Simulation summary

According to dielectric-dependent range-separated hybrid r2SCAN, Se-substitutional Te in freestanding ML 2H-MoSe2 has a preferred charge state when the Fermi level lies at the middle of the band gap of 0.00 e and an only stable defect charge of 0.00 e.